{"compound": "gas-phase dissociative ionization e⁻ + SnMe2Cl2 → SnMeCl2⁺ + CH3 + 2 e⁻", "method": "PBE0-D3(BJ)//ωB97X-D3(BJ)", "remark": "not checked against measurements", "thermodynamic threshold (T = 0 K) [eV]": 10.59}
{"compound": "an isolated pair of neutral Mn and Rb atoms", "system": "lowest electronic state found, positive if the Rb end is positive", "method": "scalar-relativistic r²SCAN", "dipole moment at a separation of 0.25 Å [D]": 0.76, "dipole moment at a separation of 0.3 Å [D]": 1.13, "dipole moment at a separation of 0.35 Å [D]": 2.06, "dipole moment at a separation of 0.4 Å [D]": 2.22, "dipole moment at a separation of 0.45 Å [D]": 2.81, "dipole moment at a separation of 0.5 Å [D]": 3.41}
{"compound": "rearranged form of amorphous SiO2 with F", "system": "one impact of a neutral 5 eV F atom, incident along the normal, aimed at a point 0.1 Å from the highest Si atom, on a line that passes 0.89 Å from F 0.8 Å above the top and 0.10 Å from Si 0.4 Å below the top, slab at 0 K, depths below the host's highest atom, negative above it", "method": "r²SCAN molecular dynamics", "remark": "one trajectory, not a mean; a learned potential made the glass", "potential energy change at 71.3 fs [eV]": 3.59, "potential energy change at 106.9 fs [eV]": 2.12, "potential energy change at 145.9 fs [eV]": 2.23, "potential energy change at 184.9 fs [eV]": 2.11, "potential energy change at 223.9 fs [eV]": 1.64}
{"compound": "dissociative electron attachment to gas-phase ZrH2F yielding F⁻ and ZrH2", "method": "PBE0-D3(BJ)//ωB97X-D3(BJ)", "remark": "not checked against measurements", "thermodynamic threshold (T = 0 K) [eV]": 3.52}
{"compound": "Al adatom on free-standing single-layer 1T-PtSe2 with a V_Pt monovacancy", "system": "where it lands from above", "method": "r²SCAN+rVV10", "remark": "this method missed its lab check", "z (mid-plane of the sheet = 0) [Å]": 2.81}
{"compound": "indium gallium zinc oxide", "space_group": "P2/m", "system": "Zn_Ga–Zn_Ga pair, Ga and Zn ordered in rows, charge 0, spin 1, about C2h symmetry, nucleus: In with 6 O at 2.15 to 2.21 Å, 4.62 Å from the atom with the most spin, mean of 4 alike", "method": "DD-PBE0 on HSE06 geometries", "¹¹⁵In nuclear quadrupole coupling constant [MHz]": 156, "atomic spin population (Voronoi partitioning) [electrons]": 0.000}
{"compound": "amorphous oxide with a metal composition of In:Ga:Zn = 5:1:3", "system": "In atom (with a share of the trapped electrons; neighbours O at 2.07, 2.22, 2.23, 2.36 and 2.42 Å; nearest metal In at 3.01 Å; 2.06 Å from the defect) at an O vacancy (charge 0; the missing O was bonded to 4 In; nearest metals In at 1.7 Å, In at 1.9 Å, In at 2.1 Å, In at 2.6 Å and Zn at 3.2 Å)", "method": "r2SCAN", "remark": "not checked against measurements; a learned potential made the glass; it may ionize in a larger cell; with the core hole its sign may differ", "initial-state In 1s core-level shift (CLS) from the mean In binding energy in the defect-free film [eV]": 0.36, "In 1s binding energy shift in the initial-state approximation, relative to the same atom without the defect [eV]": 0.43}
{"compound": "Zn+Ti co-substituted rocksalt AlN (cation-site fractions: 12.5% Zn, 12.5% Ti)", "system": "stress-free, one quasi-random Al36Zn6Ti6N48 cell", "method": "PBEsol", "remark": "the same calculation in r2SCAN+rVV10 missed its lab check", "E − Ewz [meV per formula unit]": 169.2}
{"compound": "SiCl overlayer on tetragonal MoSi2(110) (mixed Mo/Si termination)", "system": "1.25 nm² cell", "method": "r²SCAN+rVV10//rev-vdW-DF2", "remark": "not checked against measurements; at best metastable in rev-vdW-DF2", "adlayer formation energy per adsorbate at 8.8 nm⁻², from SiH4(g), HCl(g) and H2(g) [eV]": -1.32}
{"compound": "H-covered Si(111) surface, apart from the reacting sites", "system": "reaction SiH3CH3(g) → SiH3* + CH3* (dissociative adsorption) at two neighbouring top atoms (bare Si and bare Si), 1.15 nm² cell", "method": "transition-state theory on rev-vdW-DF2//r²SCAN+rVV10", "remark": "r2SCAN+rVV10 missed its lab check on barriers", "log10 of the reaction rate per free site in s⁻¹ from the gas at 1 Torr and 400 °C": -2.3, "log10 of the reaction rate per free site in s⁻¹ from the gas at 1 Torr and 600 °C": -1.3, "log10 of the reaction rate per free site in s⁻¹ from the gas at 1 Torr and 800 °C": -0.6, "log10 of the reaction rate per free site in s⁻¹ from the gas at 1 Torr and 1000 °C": -0.1, "log10 k_ads→TS (k in s⁻¹) at 400 °C": 4.2, "log10 k_ads→TS (k in s⁻¹) at 600 °C": 5.9}
{"compound": "adsorbed CoH on Co(0001)", "method": "rev-vdW-DF2", "remark": "some starts fell apart, so it may be short-lived", "shortest bond from adsorbate Co to surface Co [Å]": 2.19, "d_min(H–Co), adsorbate H to surface Co [Å]": 1.78, "Co–H bond length in the adsorbate [Å]": 1.81}
{"compound": "HfNI* → HfN* + I* on the Hf/N-terminated HfN(100) surface", "method": "harmonic transition-state theory on rev-vdW-DF2", "remark": "this method missed its lab check on barriers; the program warned about an electronic state; the saddle has no imaginary mode on a rigid slab; the saddle is mainly another motion than the bond's breaking", "200 °C forward rate constant, log10(k/s⁻¹)": 7.4, "300 °C forward rate constant, log10(k/s⁻¹)": 8.3, "400 °C forward rate constant, log10(k/s⁻¹)": 8.9, "log10 of the site-normalized backward rate constant in s⁻¹ at unit coverages, 300 °C": 11.0}
{"compound": "H-terminated Ge(100)-(2×1) (one H per dimer atom)", "system": "band of the skeletal bend at N bonded to two C and Ge (mixed with the Ge-N stretch of N bonded to two C and Ge; skeletal bend at Ge bonded to three Ge and N; one mode per cell) at the reacting site after the step Ge-H* + SiMe3(NMe2) → Ge-NMe2* + SiHMe3, 1.3 nm² cell", "method": "rev-vdW-DF2", "remark": "not checked against measurements; the product may have lower forms", "absolute IR intensity A per cell (E-field perpendicular to the surface) [km/mol]": 2.1}
{"compound": "anatase TiO2 with 1 Ca for Ti and 2 Ta for Ti in 16 formula units", "system": "lowest arrangement found, stress-free, space group P1, the ideal anatase cell's axes a ≤ b", "method": "r²SCAN+rVV10", "remark": "not checked against measurements; includes local shifts around the defects", "average polar displacement of Ti along a [Å]": 0.000, "avg. Ti polar shift ∥ b [Å]": 0.008, "mean Ti polar displacement along the c axis [Å]": 0.001}
{"compound": "ZnSe", "space_group": "F-43m", "system": "intrinsic stacking fault on (111), under 3% compressive strain along the plane's normal, counting the work against that constant stress", "method": "PBEsol on r²SCAN geometries", "remark": "not checked against measurements", "fault energy per unit area [mJ/m²]": 29.2}
{"compound": "2H-tungsten(IV) selenide", "space_group": "P63/mmc", "system": "Mn_W defect", "method": "HSE06", "remark": "less sure for a partly filled d or f shell; this method missed its lab check", "(+/0) thermodynamic transition level above the valence band edge [eV]": 0.35, "donor ionization energy (+/0) [eV]": 1.17, "acceptor ionization energy (0/-) [eV]": 0.87, "(0/-) thermodynamic transition level below the conduction band edge [eV]": 0.65}